Simulation summary

| crystal | case | theory | Wiberg index of the scissile Zr–N bond to the leaving group | central Zr atomic charge (IAO) [e] | IAO charge on the leaving N [e] | Wiberg index for the partially formed Zr-F bond |
|---|---|---|---|---|---|---|
| the first transition state in the aqueous cleavage of the Zr-N bond of ZrF3-NH2 (a cluster model of the oxidised surface of a nitride of Zr) by HF with H3O⁺ | 3 further explicit waters, etchant at 1 mol/L, its parts already together, a path on which the metal first binds the new group; at this point: Zr-F forms and H transfer | ωB97M-V/SMD//B3LYP-D4 | 0.41 | 1.86 | -0.77 | 0.11 |